DFT results

the reaction Ir(hfac)(CO)* → Ir(hfac)* + CO* on Ir(100), hfac: hexafluoroacetylacetonate
functional: harmonic transition-state theory on r2SCAN+rVV10//rev-vdW-DF2
remark: the same calculation in rev-vdW-DF2 missed its lab check on barriers; the barrier may be far too high, as the path may not begin at the reactant's lowest pose
log10 of the backward rate constant in s⁻¹ (300 °C, per site at unit coverages): 8.2

Si3H8(ads) → SiH3SiH2(ads) + SiH3(ads) on Si-terminated WSi2(112) (tetragonal phase) precovered with 12.9×10¹⁴ O atoms/cm², 1.24 nm² cell
functional: harmonic transition-state theory on optB88-vdW//rev-vdW-DF2
remark: the same calculation in rev-vdW-DF2 missed its lab check on clean surfaces' barriers; the surface itself rearranges; the layer rearranges into a higher form than its reference, and a lower one may exist; may include a further rebuilding of the surface; a lower path may have been missed; no saddle, and the path may rise further
log10 of the backward rate constant in s⁻¹ (300 °C, per site at unit coverages): -15.2
log10 of the reaction probability per collision from the gas (300 °C, if the layer doesn't block it): -25.9